Calculated properties

CrVO4-type aluminum orthophosphate | MS1 | formation energy per atom -2.71 eV/atom; vs lab value: AlPO4 (α, berlinite): formation enthalpy -1733.8 kJ/mol, or -2.995 eV/atom (298.15 K)
monoclinic Sr₂Cu₂Cr₂TeS₅ (#6) | PET-OMat-S (machine-learned potential) | formation energy per atom -0.94 eV/atom
monoclinic Ca₅Li₂ (#15) | PBEsol | formation energy per atom 0.04 eV/atom
rhombohedral Zr₄SiN₅ (#166) | rMS-RPBEl | formation energy per atom -1.16 eV/atom
monoclinic SnPtS₄ (#12) | MS2 (remark: doubtful: it includes the strain energy of another functional's geometry) | formation energy per atom -0.45 eV/atom
orthorhombic Mn₂IrCo₂AuAl₂ (#74) | SevenNet-l3i5 (machine-learned potential) (remark: doubtful: it relaxed to a cell whose proportions differ from the given one's by over 8%) | formation energy per atom -0.30 eV/atom
LiBGeS4 (C2) | PBEsol | formation energy per atom -0.51 eV/atom
GaB3N2As2 (Pmm2) | RPA@r2SCAN | formation energy per atom 0.31 eV/atom
hexagonal Mn₂Co₃Si (#194) | optB88-vdW (remark: doubtful: it includes the strain energy of another functional's geometry) | formation energy per atom -0.12 eV/atom
B5PBi2Sb2 (I-4m2) | r²SCAN | formation energy per atom 0.46 eV/atom
cubic AlSn₂TaO₆ (#225) | r²SCAN | formation energy per atom -2.30 eV/atom
Rb2LaSbTe3S (Pm) | PBEsol | formation energy per atom -1.04 eV/atom